Simulation summary

compound, case, functional, remark, Al 2p3/2 core-level shift with respect to the substrate line [eV]
pristine α-Al2O3(0001), "surface Al atom (bonded to 3 O, and to C of the adsorbate; 0.4 Å above the adsorbate-free surface's top heavy atom) beside intact adsorbed ZnEt2, coverage 0.73 per nm²", HSE06 ΔSCF on r2SCAN+rVV10 geometries, "its lab check passed, but had no case like this; at best metastable, as a reacted form is lower", -0.05